Computed values

The vacancy–oxygen complex (VB–ON) in c-BN (charge 0, spin 1, about C3v symmetry, nucleus: B with 4 N at 1.51 to 1.58 Å, 1.51 Å from the atom with the most spin, mean of 3 alike) was studied in HSE06 (remark: in a test radical the isotropic part was over 25% off the all-electron value), where its isotropic ¹¹B hyperfine coupling a equals -8.41 MHz and its axial ¹¹B hyperfine coupling b (A∥ = a + 2b) equals 1.14 MHz.